Calculated properties

Compound & Space group & Method & Volume [Å³/atom] \\
\hline
Sr2MnZnO2S2 & P3m1 & TM & 19 \\